Calculated properties

| formula | space group | method | largest atomic moment [μB] | magnetisation [T] | size of the spin polarisation at Fermi level [%] | lead of parallel spins over the best other order [meV per magnetic atom] |
|---|---|---|---|---|---|---|
| Mn2Se3 | R3m | DFT (r2SCAN) | 3.94 | 0.87 | 100 | 16 |